Simulation summary

optB86b-vdW predicts that orthorhombic Hf3TiZr4N2 [Fmmm] (remark: doubtful: it includes the strain energy of another functional's geometry) has a ΔH_mix relative to Hf2Zr2N (P4/mmm) and Ti2Zr2N (P4/mmm) of 6.417 meV/atom.